Simulation summary

We ran r2SCAN+rVV10 on the etch step (*O)2Si(OH)2 + HF(g) + HF(g) → (*O)2SiF(OH) + HF(g) + H2O(g) (HF replacing OH, with a second HF as the proton's relay) on hydroxylated low-quartz SiO₂(0001) with 9.7 geminal Si-OH per nm² (1.44 nm^2 surface supercell) and found that its Si-F separation at the saddle point (bond formed in the reaction) is 2.05 Å, its F-H separation at the saddle point (bond formed in the reaction) is 1.15 Å, its O-H separation at the saddle point (bond formed in the reaction) is 1.02 Å, its F-H interatomic distance at the saddle point, shorter of two bonds the reaction breaks is 1.13 Å, its F-H interatomic distance at the saddle point, longer of two bonds the reaction breaks is 1.46 Å and its interatomic Si-O distance in the activated complex (bond cleaved by the reaction) is 1.75 Å. We ran r2SCAN on an O atom (bonded to 2 In and 1 Ga at 1.86 to 2.13 Å) in amorphous InGaZnO₄ with a low mass density of 4.75 g cm⁻³ (quenched structure 8, no defects) (remark: such values missed their lab check; a learned potential made the glass) and found that its NQCC C_Q for ¹⁷O is 4.83 MHz and its EFG tensor asymmetry is 0.14.